Simulation summary

According to DFT (r2SCAN), Nb2Ni3Pt3 (space group R32, no. 155) has a net magnetization of 0.00 μB per atom.
At the DFT (r2SCAN) level, Ba4Sr (space group R-3m) shows a net magnetization of 0.05 μB per atom.
According to DFT (r2SCAN), Li3Rh2PaS6 (space group C2/m, no. 12) has a net magnetization of 0.17 μB per atom.
At the DFT (r2SCAN) level, V2FeGa (space group F-43m) shows a net magnetization of 0.74 μB per atom.
According to r2SCAN+U, KMn(CO3)F (space group P-6c2, no. 188) has a net magnetization of 0.00 μB per atom.
According to r2SCAN+U, Cs2AgNpI6 (space group P-3m1, no. 164) has a net magnetization of 0.40 μB per atom.
At the DFT (r2SCAN) level, CrFe4Pt (space group F-43m, no. 216) shows a net magnetization of 1.22 μB per atom.
At the r2SCAN+U level, YNiPuO6 (space group P-31c, no. 163) shows a net magnetization of 0.00 μB per atom.
At the r2SCAN+rVV10 level, KPu4Cl12 (space group Im-3, no. 204) shows a net magnetization of 1.24 μB per atom.
According to DFT (r2SCAN), EuHgSn (space group P6_3mc, no. 186) has a net magnetization of 2.34 μB per atom.
According to r2SCAN+rVV10, PbGa2UCl8 (space group P2/m, no. 10) has a net magnetization of 0.17 μB per atom.
At the r2SCAN+U level, Mn6(PO4)4·H2O (space group Cc, no. 9) shows a net magnetization of 0.00 μB per atom.
According to DFT (r2SCAN), MnCoRh6 (space group P4/mmm, no. 123) has a net magnetization of 0.00 μB per atom.
At the DFT (r2SCAN) level, ScCoRh2B (space group P4/mmm, no. 123) shows a net magnetization of 0.20 μB per atom.
According to DFT (r2SCAN), TaMnGaC (space group P6_3mc, no. 186) has a net magnetization of 0.00 μB per atom.
At the DFT (r2SCAN) level, ScTi2Zn2 (space group C2/m, no. 12) shows a net magnetization of 0.00 μB per atom.